We ran DFT (r2SCAN) on a (112)-oriented surface of tetragonal La₂PdGa₇ intermetallic (P4mm, No. 99) and found that its ΔE_ads of undissociated H₂S at the r²SCAN level is -0.63 eV.
We ran DFT (r2SCAN) on a (110)-oriented surface of tetragonal ZrPd₄Au₄ intermetallic (I4/mmm, No. 139) and found that its ΔE_ads of undissociated H₂S at the r²SCAN level is -0.46 eV.
We ran DFT (r2SCAN) on a (101)-oriented surface of orthorhombic nickel titanium silicide (Ni₂TiSi) (Pnma, No. 62) and found that its ΔE_ads of undissociated H₂S at the r²SCAN level is -1.06 eV.
When a (0001)-oriented surface of hexagonal TiWNi₆ intermetallic (P6̄m2, No. 187) is calculated with DFT (r2SCAN), the ΔE_ads of undissociated H₂S at the r²SCAN level is -0.85 eV.
We ran DFT (r2SCAN) on a (301)-oriented surface of tetragonal PuPd₈ intermetallic (I4/mmm, No. 139) and found that its ΔE_ads of undissociated H₂S at the r²SCAN level is -0.78 eV.